## antiperovskite Na3HSe
r2SCAN+rVV10 results
calculated lowest direct bandgap: 3.74 eV

## SrBi5 in P4/mmm
DFT (r2SCAN) results
average volume per atom: 33 Å^3/atom

## Cs2CaSnO4 in Pnma
DFT (r2SCAN) results
density ρ: 4.65 g/cm3
decomposition energy (negative if stable): 46 meV atom⁻¹
cohesive energy: 4.33 eV per atom

## Li2HgGeO4 in I-42m
DFT (r2SCAN) results
calculated lowest direct bandgap: 2.03 eV

## FeGeSe2 in Pmn21
DFT (r2SCAN) results
smallest vertical gap to the next band up among states near the conduction band edge: 0.00 eV
minimum VB1–VB2 splitting over states near the VBM: 0.57 eV

## Cs3Ag2Pb2Cl9 in Cmce
DFT (r2SCAN) results
average volume per atom: 33 Å^3/atom

## SrZr3N4 in R-3m
PBEsol, Reuss's bound at 300 K results
bulk modulus in the Reuss approximation at 300 K calculated with the PBEsol functional: 200 GPa

## CuNbO2 in P-6m2
hybrid DFT (HSE06) results
calculated lowest direct bandgap: 2.27 eV

## YbNiPF in P4/nmm
DFT-PBEsol results
f-electron excitation energy to the unoccupied bands in the Hubbard-I approximation: 0.3 eV

## SbBO3 in Pc
r2SCAN+rVV10 results
total (electronic + ionic) dielectric constant: 6

## BaMg3Hg2 in P6/mmm
DFT (r2SCAN) results
r2SCAN resistivity of a square wire of width 8 nm at 300 K: 23.5 μΩ cm

## MgZnNF in P4/mmm
DFT (r2SCAN) results
calculated lowest direct bandgap: 1.73 eV

## Sc2Sn7 in Immm
DFT (r2SCAN) results
total magnetic moment per atom: 0.0 μB/atom

## ZnSb2O4 in I222
r2SCAN+rVV10 results
formation energy per atom: -1.5 eV per atom

## Li2Se in Pnma
r2SCAN+D4 results
formation energy per atom: -1.4 eV per atom
observed: Li2Se (Fm-3m): formation enthalpy = -425.9 kJ/mol (298.15 K, bomb calorimetry)

## Eu2SnCl6 in P-3m1
r2SCAN+rVV10, calibrated results
isomer shift δ(¹¹⁹Sn): 4.40 mm/s

## IrPt2Be2Zn in P4/mmm
DFT-PBEsol results
density ρ: 15.44 g/cm3
DOS at EF: 0.272 per eV per atom

## Ta2Co2Si in Immm
DFT-PBE results
total magnetic moment per atom: 0.0 μB/atom

## geikielite (MgTiO3) in R-3
a calculation of effective masses (r2SCAN on HSE06's structure, without spin-orbit coupling) results
lowest hole effective mass in any crystal direction: 3.443 m_e
largest principal effective mass of holes: 5.258 m_e
energy separation to the next band at the valence band maximum: 0.28 eV

## K3Sc2V3O12 in Ia-3d
DFT-PBEsol results
total (electronic + ionic) dielectric constant: 15

## Sr3SnTe4 in Pm-3m
r2SCAN+rVV10 results
formation energy per atom: -1.6 eV per atom

## TaNb4Te4 in P-1
DFT (r2SCAN) results
current spin polarisation (positive for majority spin): 0.0 %
ħω_p (minimum over directions): 1.32 eV
max. eigenvalue of the ωp tensor: 1.89 eV
ρλ product: 48.9 10⁻¹⁶ Ω m²
ρ × λ (best axis): 39.5 10⁻¹⁶ Ω m²
ρλ figure of merit along the least favorable axis: 69.7 10⁻¹⁶ Ω m²

## K4Si3B3O12Cl in P-43n
r2SCAN+rVV10 results
calculated lowest direct bandgap: 5.64 eV

## CsNbN2 in I-42d
DFT (r2SCAN) results
electronic dielectric constant: 6.52
lowest optical phonon frequency ω_opt(Γ): 37 cm^-1
maximum zone-center phonon frequency with LO-TO splitting: 1040 cm^-1
average polar-mode frequency ⟨ω⟩: 100 cm^-1

## CaMgTe2 in R-3m
r2SCAN with spin-orbit coupling results
r²SCAN spin-splitting energy ΔE at the VBM: 0.000 meV
Rashba spin-orbit coupling strength at the top of the valence band in r2SCAN: 0.00 eV Å
CB-edge spin splitting Δc from r2SCAN: 0.000 meV
Rashba coupling strength αR at the bottom of the conduction band in r2SCAN: 0.00 eV Å
valence-band-edge valley splitting calculated with r²SCAN: 0.000 meV

## PbGeBr2Cl2 in P21
rev-vdW-DF2 results
total magnetic moment per atom: 0.0 μB/atom

## RhAsS in P213
r2SCANh results
calculated lowest direct bandgap: 2.28 eV
density ρ: 7.19 g/cm3
observed: RhAsS (pyrite type, Pa-3): density = 7.22 g/cm³ (298 K, X-ray density)

## LiHg2In2 in I4/mmm, NSP calculation
DFT (r2SCAN) results
average volume per atom: 23 Å^3/atom

## K6PdTe2 in Immm
r2SCAN+rVV10 results
total (electronic + ionic) dielectric constant: 6

## Li2ScAl in I4/mmm
DFT (r2SCAN) results
maximum zone-center phonon frequency without the nonanalytic correction: 418 cm^-1
lowest optic-mode frequency ω_opt,min: 136 cm^-1
RMS phonon frequency: 295 cm^-1

## K2AgBiCl6 in R3
r2SCAN+rVV10 results
remark: without LO-TO splitting
highest phonon wavenumber at q = 0 (without LO–TO splitting): 272 cm^-1

## NH4Cl in P-43m
r2SCAN+rVV10 results
formation energy per atom: -0.7 eV per atom
observed: NH4Cl (sal ammoniac, Pm-3m): formation enthalpy = -75.15 kcal/mol